With HSE06, we obtain for a substitutional fluorine impurity (F_O) in amorphous In-Ga-Zn-O of composition In:Ga:Zn = 4:2:3 (remark: a learned potential made the glass; not checked against measurements) a standard deviation over sites of the reaction energy for filling the O vacancy from ½F₂ (charge 0 when empty, +1 when filled, Fermi level at the CBM) of 0.29 eV.